Computed values

DFT (PBE) predicts that a (100) slab of Ni3Fe (No. 139) (3.5 Å film) has an average DOS within approximately ±0.2 eV of the Fermi level of 1.258 states/eV per atom, a DOS spin polarization near EF of -71.33 % and a largest atomic spin magnetic moment of 3.011 μ_B. DFT-LDA gives In2PSb (P3m1) an a-axis length of 4.330 Å, a c lattice constant of 7.161 Å, a crystallographic density Dx of 5.461 g/cm³, a mean NN distance of 2.600 Å and a closest atom–atom distance of 2.533 Å. PBEsol+U predicts that a (10-10) thin film of ZnS (about 10 Å thick) has an ionization energy of 6.26 eV. DFT (PBEsol) gives Sc3AlIn2N6 (No. 25) (remark: doubtful) a one-third of the trace of the high-frequency dielectric tensor of 9.077 and a n∞ (orientational average) of 3.013. DFT (PBE) gives HfZrGe2O8 (No. 82) an a-axis length of 4.900 Å, a c lattice constant of 10.64 Å, a crystallographic density Dx of 7.054 g/cm³, a mean NN distance of 1.853 Å and a mean separation ⟨d⟩ between germanium and its 4 closest neighbors of 1.795 Å. DFT-LDA gives a nanosheet of GaTe (No. 160) (2 layers) (remark: doubtful) an electron affinity χ of 4.21 eV. DFT (PBE) predicts that a sheet of BiSb3Se2Te4 has an electron affinity χ of 4.31 eV. DFT (PBEsol) gives a (11-20) slab of LuYPCl (No. 160) (3.9 Å film) an electron work function of 2.91 eV. DFT (PBEsol) predicts that the (110) surface of NbTaMo2 (Fm-3m) (9.0 Å film) has an average DOS within approximately ±0.2 eV of the Fermi level of 0.916 states/eV per atom. r2SCAN+rVV10 gives a nanosheet of ScCl3 (No. 148) (4 layers) an electron band mass of 2.14 m_e. DFT (PBEsol) predicts that a (010) film of ZrNi (about 10 Å thick) has a calculated VBM–CBM gap of 0.00 eV. r2SCAN meta-GGA predicts that TiTaGe2Si2 (C2) has an a-axis length of 4.892 Å, a b-axis lattice constant of 8.506 Å, a c lattice constant of 4.985 Å, a crystallographic density Dx of 7.897 g/cm³, a mean NN distance of 2.577 Å and a cell angle beta (conventional cell) of 119.3 °.